Simulation summary

gas-phase reaction SnMe3(CH2SiMe3) → SnMe3 + CH2SiMe3; PBE0-D3(BJ); length of the Sn-C bond to the dissociating ligand before dissociation 2.155 angstrom; overall Wiberg-Mayer bond order between the leaving ligand and the rest of the complex 0.85; relaxed force constant of the bond that breaks 202 N/m; atoms-in-molecules (AIM) charge on the leaving ligand in the reactant -0.40 e; vertical bond dissociation energy, electronic energy only 336 kJ mol⁻¹
bare RuAl(110), surface Ru atom (bonded to 6 Al and 4 Ru, and to S and O of the adsorbate; 0.1 Å above the adsorbate-free surface's top heavy atom) beside reacted SOCl2 (split into OS (on Al and Ru) and 2 × Cl (on Al and Ru)), coverage 1.00 per nm²; RPBE ΔSCF on r2SCAN+rVV10 geometries (remark: its lab check passed, but had no case like this; its calibration, in a metal, may not carry over; other products may be lower); Ru 3d5/2 core-level binding energy (CLBE, Fermi-level reference, aligned to one measured peak) 279.06 eV
parallel H-MoTe2 homobilayer along the lateral displacement pathway from AbA BcB to AbA CaC, biaxial strain ε = -1%, site order: bottom to top, uppercase = anion; r2SCAN+rVV10 (remark: this method missed its lab check); width of a shear stacking boundary according to the Frenkel-Kontorova model 3.85 nm
Ti–Kr pair (neutral atoms, isolated), lowest state found, E(AB) − E(A) − E(B); scalar-relativistic r2SCAN (remark: not checked against measurements; r2SCAN's free Ti atom has a configuration that isn't the lowest in CCSD(T)); two-body interaction energy at 1.5 Å separation 19.53 eV; two-body interaction energy at 1.6 Å separation 13.49 eV; two-body interaction energy at 1.8 Å separation 6.449 eV; two-body interaction energy at 2 Å separation 2.974 eV; two-body interaction energy at 2.2 Å separation 1.316 eV; two-body interaction energy at 2.4 Å separation 0.559 eV
bare Co(0001) surface, surface Co atom (bonded to 9 Co, and to O of the adsorbate; 0.1 Å above the adsorbate-free surface's top heavy atom; one of 5 alike) beside the adsorbed product of the step MoO2Cl2 → MoOCl2* + O*, adsorption density 1.19 nm⁻²; RPBE ΔSCF on r2SCAN+rVV10 geometries (remark: its lab check passed, but had no case like this; the product may have lower forms; about the mean of a spin-split line); ΔBE(Co 2p3/2) vs. the substrate peak 0.03 eV
(100) slab in vacuum with 8 cation layers cleaved from bulk rock-salt MgO (space group Fm-3m), 2×2 in-plane cell, uptake of 1 NH3 per face per 35 Å²; r2SCAN+rVV10 (remark: not checked against measurements; sensitive to the arrangement of H; the k-mesh can miss a band edge); EA (bulk band edge, mean of both faces) -1.79 eV
Pd single atom + V_S(top) in free-standing 1T-ZrS2 monolayer, at the transition state for crossing the sheet; r2SCAN+rVV10; out-of-plane position relative to the sheet centre plane -0.07 angstrom; atoms-in-molecules (AIM) charge on Pd -0.23 e; r_min(Pd–S) 2.49 angstrom; r_min(Pd–Zr) 2.58 angstrom; sheet deformation energy 0.48 eV
CHCH2CH2C adsorbed on the Ir (211) facet; rev-vdW-DF2; Bader net charge Q_ads -0.41 e; Δφ on adsorption at 1.09 nm² per adsorbate -0.53 eV; upper end of the adsorbate's harmonic vibrational spectrum 2962 1/cm
porous organosilicate glass (SiCOH) with two methyl groups to three Si (modelled as Si27C18O45H54), reaction Si-O + HBr → Si-Br + H-O of one molecule with one Si-O bond, at one 1.63 Å bond picked for a low product, with the attacked Si bonded to 3 O and 1 C, and the leaving O to 2 Si at an angle of 151° to the bond; r2SCAN+rVV10 (remark: the glass is a bond-switching model; rough, as the saddle's unstable mode wasn't resolved); zero-point energy correction to the transition-state energy relative to the free gas and the empty glass 0.12 eV
gaseous SnCl3(OMe)⁺, doublet, cation of: trichloro(methoxo)tin; ωB97X-D3(BJ); largest ∠Cl–Sn–O 100 deg
Si2Ti (space group Cmcm, orthorhombic), titanium interstitial; DFT (r2SCAN) (remark: this method missed its lab check on diffusion in compounds; its lowest form is Ti on Si's site plus Si interstitial; a lower path may exist; uses lower magnetic states in which it wasn't relaxed); activation energy for migration along [100] 1.35 eV; Q_a (E_f + E_m), stoichiometric crystal at 300 °C 7.21 eV; migration barrier along the a axis relative to the lowest metastable state on the path 1.30 eV; E_m along b 2.64 eV; activation energy for diffusion along b (formation + migration), stoichiometric crystal at 300 °C 8.49 eV; activation energy for b-axis migration, measured from the lowest-lying metastable configuration on the path 0.68 eV
OZn, complex formed by a copper-for-zinc substitution and a zinc monovacancy, charge -2, spin 1/2, about Cs symmetry, nucleus: O with 3 Zn at 1.95 to 1.96 Å and 1 Cu at 2.08 Å, 2.08 Å from the atom with the most spin, mean of 2 alike; r2SCAN on HSE06 geometries (remark: in a test radical the isotropic part was over 25% off the all-electron value); isotropic ¹⁷O hyperfine constant A_iso -26.3 MHz; ¹⁷O dipolar hyperfine coupling T (A∥ = a_iso + 2T) -8.80 MHz